Computed values

SG4 run on orthorhombic Nb5Ag in Cmmm, no. 65 finished: volume = 17.3 Å³/atom
DFT-r2SCAN run on SrIn2O4 in Pnma finished: longest distance from Sr to its first shell of neighbours = 2.742 Å
DFT-PBEsol run on tetragonal MgCd2ZnSe4 in P-42m, no. 111 finished: volume = 26.1 Å³/atom
DFT-r2SCAN run on TiCu3 in Pmmn, -2% uniaxial strain along [010] finished: density of states within about 0.2 eV of the Fermi level = 0.624 states/eV per atom, energy relative to the unstrained cell = 2.268 meV/atom, uniaxial stress, positive in tension = -2.995 GPa
DFT-PBEsol run on monoclinic Tl2InH3F6 in C2/m, no. 12 finished: density = 4.659 g/cm³, mean distance to the nearest neighbour = 1.552 Å, lattice constant a = 7.323 Å, lattice constant b = 12.68 Å, lattice constant c = 5.493 Å, β of the conventional cell = 116.5 °
DFT-PBEsol run on cubic MgCu4Zn in F-43m, no. 216 finished: computed band gap = 0.00 eV
SOGGA11 run on monoclinic In4AlGaN6 in Pm, no. 6 finished: bulk modulus = 149 GPa
TASK run on rhombohedral Al5N4Sb in R3m, no. 160 finished: density of states within about 0.2 eV of the Fermi level = 0.075 states/eV per atom